DFT results

In experiments on Tl4Sn5S12 (P-1), the band gap is 1.51 eV. Calculations on Tl4Sn5S12 [P-1] with r2SCAN+rVV10 yield a calculated direct band gap of 1.61 eV and a calculated band gap with SOC of 1.52 eV.
With HSE06, we obtain for NpO2Cl [P2_1/m] a calculated direct band gap of 2.95 eV.
With HSE06, we obtain for Cs2UI5Cl [I4mm] a calculated direct band gap of 2.72 eV.
With HSE06, we obtain for Ba4GeSI2 [P2/m] a calculated direct band gap of 0.31 eV, a calculated band gap with SOC of 0.30 eV and a calculated minimum direct band gap with spin-orbit coupling of 0.30 eV.
With r2SCAN+rVV10, we obtain for BiAuIn4Se8 [R3m] a calculated direct band gap of 0.37 eV and a calculated band gap with SOC of 0.10 eV.
With HSE06, we obtain for δ-calcium tellurite a calculated direct band gap of 4.80 eV, a calculated band gap with SOC of 4.78 eV and a calculated minimum direct band gap with spin-orbit coupling of 4.78 eV.
With HSE06, we obtain for LaCrGeO5 [Pbam] a calculated direct band gap of 4.24 eV.
Calculations on RbBa2LaTe4 [P2/m] with HSE06 yield a calculated direct band gap of 1.59 eV, a calculated band gap with SOC of 1.33 eV and a calculated minimum direct band gap with spin-orbit coupling of 1.33 eV.
With HSE06, we obtain for La(SeO3)F [P-1] a calculated direct band gap of 5.87 eV and a calculated band gap with SOC of 5.86 eV.
With HSE06, we obtain for FrGdCdSe3 [Cmcm] a calculated direct band gap of 2.97 eV and a calculated band gap with SOC of 2.74 eV.
With r2SCAN+rVV10, we obtain for C13H10F3NO2 [P-1] a calculated direct band gap of 1.92 eV.
With HSE06, we obtain for Ce2W3O12 [C2/c] a calculated direct band gap of 3.07 eV.
In the lab, In2O3 (Ia-3) shows a band gap of 2.6 eV. In the lab, In2O3 (cubic bixbyite, Ia-3) shows a band gap of 2.9 eV (indirect). Calculations on indium oxide [R3m] with HSE06 yield a calculated direct band gap of 2.48 eV and a calculated band gap with SOC of 2.03 eV.
Calculations on Cs2NaGaCl6 [P-3m1] with r2SCAN+rVV10 yield a calculated direct band gap of 3.89 eV.
Calculations on RbK2PtO2 [Pnnm] with HSE06 yield a calculated direct band gap of 1.67 eV.
Calculations on Ca7SeBr12 [R-3] with HSE06 yield a calculated direct band gap of 5.45 eV, a calculated band gap with SOC of 5.22 eV and a calculated minimum direct band gap with spin-orbit coupling of 5.35 eV.
With HSE06, we obtain for C10H10F2O4S2 [P-1] a calculated direct band gap of 4.98 eV and a calculated band gap with SOC of 4.98 eV.
Calculations on Np2O2S [P-3m1] with HSE06 yield a calculated direct band gap of 2.09 eV.
Calculations on Mg2PdO4 [Imma] with HSE06 yield a calculated direct band gap of 2.54 eV and a calculated band gap with SOC of 2.47 eV.
Calculations on K2SrNpO4 [P2/m] with r2SCAN+U yield a calculated direct band gap of 2.18 eV and a calculated band gap with SOC of 1.92 eV.
With r2SCAN, we obtain for MgInAlS4 [Imma] a calculated direct band gap of 1.54 eV.
With HSE06, we obtain for Ag2SnCl6 [R-3] a calculated direct band gap of 3.30 eV, a calculated band gap with SOC of 3.20 eV and a calculated minimum direct band gap with spin-orbit coupling of 3.26 eV.
With HSE06, we obtain for AgIn3Sn2S8 [R3m] a calculated direct band gap of 1.30 eV, a calculated band gap with SOC of 0.18 eV and a calculated minimum direct band gap with spin-orbit coupling of 1.25 eV.
Calculations on Tl2CrPaSe4 [P2/m] with HSE06 yield a calculated direct band gap of 0.42 eV.
Calculations on scandium tellurate [P321] with HSE06 yield a calculated direct band gap of 5.07 eV, a calculated band gap with SOC of 4.97 eV and a calculated minimum direct band gap with spin-orbit coupling of 5.07 eV.
With HSE06, we obtain for CsClF6 [R-3m] a calculated direct band gap of 4.54 eV and a calculated band gap with SOC of 4.38 eV.
Calculations on Ba4ZrOs3O12 [R-3m] with HSE06 yield a calculated direct band gap of 1.36 eV.
With HSE06, we obtain for KLiAgBr3 [P2_1/m] a calculated direct band gap of 3.89 eV and a calculated band gap with SOC of 3.87 eV.
With HSE06, we obtain for NiTiVS4 [Cm] a calculated direct band gap of 1.06 eV.
With HSE06, we obtain for GdBiO2Br2 [P4mm] a calculated direct band gap of 3.69 eV and a calculated band gap with SOC of 2.90 eV.
With HSE06, we obtain for Cs2Np2SnSe6 [C2/m] a calculated direct band gap of 1.46 eV.
Calculations on C12H10CrO6 [P21] with HSE06 yield a calculated direct band gap of 3.25 eV and a calculated band gap with SOC of 3.22 eV.